Calculated properties

With r²SCAN, we obtain for the (211) TiW<sub>3</sub> surface in Fm-3m, cubic a specific surface energy of 3.37 J/m².
With r2SCAN+rVV10, we obtain for the (0001) surface of Mo2N3 in P63/mmc a specific surface energy of 1.50 J/m².
With r2SCAN+rVV10, we obtain for the (110) facet of lanthanum sulfide chloride (LaSCl) in F-43m, cubic a specific surface energy of 0.57 J/m².
With r²SCAN, we obtain for the (010) GeSi<sub>2</sub>C<sub>3</sub> surface in Cmc2<sub>1</sub>, orthorhombic a specific surface energy of 2.43 J/m².
With r²SCAN, we obtain for the (10-10) corundum-type Mg<sub>4</sub>Ta<sub>2</sub>O<sub>9</sub> surface a specific surface energy of 1.36 J/m².
Calculations on the (111) L21 Cu<sub>2</sub>TiIn surface with r²SCAN yield a specific surface energy of 1.65 J/m².
With r²SCAN, we obtain for the (10-11) Sr<sub>10</sub>O(AsO<sub>4</sub>)<sub>6</sub> surface in P-6, hexagonal a specific surface energy of 0.75 J/m².
With r2SCAN+rVV10, we obtain for the (010) Cs<sub>5</sub>C<sub>6</sub> surface in C222<sub>1</sub>, orthorhombic a specific surface energy of 0.09 J/m².
Calculations on the (101) Sc<sub>3</sub>InO<sub>2</sub> surface in Pmmn, orthorhombic with r²SCAN yield a specific surface energy of 0.98 J/m².
Calculations on the (130) facet of Ba<sub>2</sub>PbO<sub>2</sub>(SO<sub>4</sub>) in Cmc2<sub>1</sub>, orthorhombic with r²SCAN (remark: perhaps lowered by a distortion) yield a specific surface energy of 0.36 J/m².
With r2SCAN+rVV10, we obtain for the (102) Zn<sub>2</sub>SiSe<sub>4</sub> surface in I-4, tetragonal a specific surface energy of 0.69 J/m².
Calculations on the (11-22) CsZnP surface in P6<sub>3</sub>/mmc, hexagonal with r²SCAN yield a specific surface energy of 0.33 J/m².
Calculations on the (211) surface of NaReO3 in Pm-3m with PBEsol yield a specific surface energy of 1.31 J/m².
Calculations on the (110) facet of silver tantalate (AgTaO<sub>3</sub>) in C2/m, monoclinic with r²SCAN yield a specific surface energy of 0.78 J/m².
Calculations on the (01-15) Zr<sub>4</sub>W<sub>3</sub>Re<sub>5</sub> surface in R-3m, rhombohedral with r²SCAN yield a specific surface energy of 3.13 J/m².
Calculations on the (001) surface of NiCu2Ag3Al2 in P4/nmm (no spin) with r²SCAN yield a specific surface energy of 1.01 J/m².
With r²SCAN, we obtain for the (11-22) Ti<sub>5</sub>Si<sub>3</sub>C surface in P6<sub>3</sub>/mcm, hexagonal a specific surface energy of 2.18 J/m².
With r²SCAN, we obtain for the (12-32) Bi<sub>13</sub>O<sub>20</sub> surface in R3, rhombohedral (remark: perhaps lowered by a distortion) a specific surface energy of 0.50 J/m².
Calculations on the (111) Mg<sub>2</sub>WMoN<sub>4</sub> surface in Pm, monoclinic with r²SCAN yield a specific surface energy of 1.28 J/m².
Calculations on the (31-2) Hf<sub>2</sub>Zn<sub>2</sub>GeSi surface in C2/m, monoclinic with r²SCAN yield a specific surface energy of 1.11 J/m².
Calculations on the (101) surface of Zr8Sn15TcO47F in P1 with r²SCAN yield a specific surface energy of 1.17 J/m².
With r²SCAN, we obtain for the (10-11) TiVMoN<sub>3</sub> surface in P-6, hexagonal a specific surface energy of 2.19 J/m².
Calculations on the (110) MnAuSn surface in F-43m, cubic with r²SCAN yield a specific surface energy of 1.05 J/m².
With r2SCAN+rVV10, we obtain for the (10-1) NaLiSn<sub>2</sub>N<sub>2</sub> surface in Cm, monoclinic (remark: may be polar) a specific surface energy of 0.86 J/m².